At the PBEsol level, a rutile (101) TiO2/SnO2 SL (1:3 cation layers per repeat, no external stress) (remark: not checked against measurements) shows an energy relative to 0.25 rutile TiO2 + 0.75 rutile SnO2 of 67.2 meV per formula unit.